r²SCAN+rVV10 on r²SCAN geometries gives the recoil ejection of S from the surface of initially bare Mo(100), then modified (added S: 10.1 per nm²) (kick along the outward normal to the S atom, which has 4 S-Mo bonds to the surface and is outermost, 0.79 nm² cell at 0 K) (remark: the same calculation in r2SCAN missed its lab check on differences between elements' cohesive energies) an unrelaxed removal energy of neutral S (all atoms fixed) of 5.64 eV.
r²SCAN+rVV10 on r²SCAN geometries predicts that the recoil ejection of Al2Cl5 from the surface of hydroxylated α-Al2O3(0001), with 15.3 bridging OH per nm², then modified (OH replaced by Cl: 15.3 per nm²) (Al₂Cl₅ launched as a whole along the outward normal, its Al having 2 bonds to surface Cl and lying 1.71 Å below the outermost atom, 1.37 nm² surface cell, T = 0 K) (remark: not checked against measurements) has a neutral Al₂Cl₅ removal energy at frozen geometry of 5.31 eV.